{"formula": "rhombohedral sodium lutetium bismuth oxide (NaLuBi2O6)", "sg": "R3", "xc": "PBEsol", "remark": "doubtful", "static dielectric constant": 22.0}
{"formula": "tetragonal Sc4 Se3 Si1", "sg": "I4/mmm", "case": "uniaxially strained by -1% along [100]", "xc": "r2SCAN", "remark": "without LO-TO splitting", "highest zone-center phonon frequency [cm-1]": 366}
{"formula": "orthorhombic Cd2SiO4 (cadmium orthosilicate)", "sg": "Pbam", "xc": "PBEsol", "formation energy [eV/atom]": -1.74}
{"formula": "monoclinic C1 N2 Ta2 V4", "sg": "C2", "xc": "HSE12s", "theoretical band gap [eV]": 0.00}
{"formula": "rhombohedral LaNi2Sn intermetallic", "sg": "R-3m", "xc": "HSE06", "lowest optical phonon at the zone centre (negative if imaginary) [cm⁻¹]": 73.00}
{"formula": "Tl2SnPbS3", "sg": "Cm", "xc": "PBEsol", "formation energy [eV/atom]": -0.43}
{"formula": "tetragonal Ti2PdAg intermetallic", "sg": "P4/mmm", "xc": "HSE06", "remark": "without LO-TO splitting", "highest zone-center phonon frequency [cm-1]": 231}
{"formula": "Cu7Si", "sg": "Fm-3m", "case": "-0.5% uniaxial strain along [110]", "xc": "PBEsol", "volume [Å³/atom]": 11.4}
{"formula": "cubic cesium potassium rhodium chloride (Cs2KRhCl6)", "sg": "Fm-3m", "xc": "revTPSS", "remark": "doubtful: it includes the strain energy of another functional's geometry", "formation energy [eV/atom]": -1.51}
{"formula": "orthorhombic W2RuNi intermetallic", "sg": "Pmm2", "case": "uniaxially strained by -1% along [001]", "xc": "HSE06", "volume [Å³/atom]": 13.8}
{"formula": "tetragonal Hf2MnAu intermetallic", "sg": "P4/mmm", "case": "with the lattice vectors of Hf2MoAu", "xc": "HSE06", "density of states within about 0.2 eV of the Fermi level [states/eV per atom]": 0.467, "mean Fermi velocity [10⁵ m/s]": 4.405}
{"formula": "triclinic Rb2 S1 Sb2 Se2 Te1", "sg": "P1", "xc": "HSE06", "theoretical band gap [eV]": 1.98}
{"formula": "tetragonal PtZn2In intermetallic", "sg": "I-4m2", "case": "with the lattice vectors of PtAu2In", "xc": "r2SCAN", "mean distance to the nearest neighbour [Å]": 2.885, "mean distance from the Zn site to its 12 nearest neighbours [Å]": 2.915}
{"formula": "trigonal Cs1 Ge1 I6 Sb1", "sg": "P312", "case": "pressurized to 3 GPa", "xc": "LAK", "volume [Å³/atom]": 42.6}
{"formula": "tetragonal magnesium cobalt boride (MgCoB)", "sg": "P4/nmm", "xc": "r2SCAN", "lattice constant a [Å]": 3.497, "lattice constant c [Å]": 5.665, "density [g/cm³]": 4.509, "mean distance to the nearest neighbour [Å]": 2.208}
{"formula": "triclinic tantalum niobium silver chloride (TaNbAgCl12)", "sg": "P1", "xc": "r²SCAN+D3(BJ)", "volume [Å³/atom]": 25.3}